Computed values

Al3GaInAs5 (Imm2) | r2SCAN | average volume per atom: 24 Å³ per atom
ZnCdMgO3 (R3m) | r2SCAN (remark: without LO-TO splitting) | highest optical phonon frequency at Γ: 590 cm^-1